| Formula | Space group | System | Method | Remark | Result |
|---|---|---|---|---|---|
| AlInLa | P-6m2 | (11-20) facet, slab thickness = 11.9 Å | PET-OMat-S (machine-learned potential) | - | E_surf 0.9 J/m^2 |
| ZnNiPt2 | I4/mmm | (100) facet, slab thickness = 9.7 Å | LDA | doubtful: it includes the strain energy of another functional's geometry | E_surf 2.3 J/m^2 |
| SnGe3Si10 | Cm | neutral Ge vacancy (site 3 of 3), 28-atom cell, from the pure elements | PET-MAD-S 1.6 (machine-learned potential) | - | formation energy 3.3 eV |
| In8P3As5 | R3m | neutral In vacancy (site 3 of 8), 48-atom cell | AM05 | doubtful: the moment doesn't fit the electron count, so bands are partly filled on this k-mesh | net magnetic moment of the simulation cell (spin only) 1.147 μ_B; maximum local spin moment 0.290 μ_B |